Computed values

## low-density non-crystalline InGaZnO4 (mass density 5.53 g/cm³), O atom (bonded to 2 In and 1 Zn; 3.18 Å from the defect) at interstitial H (charge +1; as a hydroxyl; nearest metals Zn at 2.3 Å, Ga at 2.5 Å, In at 2.6 Å, Zn at 2.8 Å and In at 2.9 Å)
LAK on r2SCAN geometries results
remark: such values missed their lab check; a learned potential made the glass
¹⁷O quadrupole coupling constant (C_Q): 4.13 MHz